First-principles data

harmonic transition-state theory on RPBE//rev-vdW-DF2 run on the reaction Ir(CH2CHCH2)(CO)3* → Ir(CH2CHCH)(CO)3* + H* on Ir(111) precovered with 5.6 NH per nm², 1.61 nm² cell (remark: the layer has a lower arrangement that the search missed; the barrier may be far too high, as the path may not begin at the reactant's lowest pose; the layer rearranges into a higher form than its reference, and a lower one may exist; the search may have missed a lower arrangement of the layer; may be too fast, as any rise to the separated fragments isn't counted) finished: log10 of the reactive sticking coefficient at 300 °C, neglecting site blocking by the layer = -10.8